r2SCAN on r2SCAN+rVV10 geometries gives a free-standing (111) slab of polar orthorhombic (Pca21) Hf0.5Zr0.5O2 with 5 cation layers (polar axis c, Hf and Zr in alternate planes, at -3% biaxial strain, bare, faces named by its polarization as cut) (remark: not checked against measurements; the film left that phase as it relaxed, and what it became depends on the search) a slab excess energy over the equally strained bulk, divided by the combined area of both faces of 1.092 J m-2, a total energy minus that of the strain-free bulk P21/c structure of 439.9 meV per cation and a vacuum level step across the film (positive-polarization side minus negative-polarization side) of 0.37 eV. HSE06 on r2SCAN+rVV10 geometries gives a free-standing (111) slab of polar orthorhombic (Pca21) HfO2 with 3 cation layers (uncapped clean surfaces, c-axis polar) (remark: not checked against measurements; includes the effect of the field from its faces' net charge) a surface excess energy per unit area relative to the parent crystal, averaged over both sides of 1.285 J m-2 and an excess energy over the monoclinic bulk crystal (space group P21/c) of 672.8 meV per cation. LDA on r2SCAN+rVV10 geometries gives an unsupported 2-cation-layer ZrO2 (100) slab cleaved from the centrosymmetric orthorhombic Pbcn phase (bare slab, Miller indices for a 5.0 × 5.6 × 5.2 Å cell) (remark: not checked against measurements; the Pbcn crystal isn't quite a minimum; the film left that phase as it relaxed, and what it became depends on the search) a surface excess energy per unit area relative to the parent crystal, averaged over both sides of 1.367 J m-2, an excess energy over the monoclinic bulk crystal (space group P21/c) of 1439.6 meV per cation and a vacuum-level difference ΔE_vac between the two sides (absolute value) of 0.00 eV.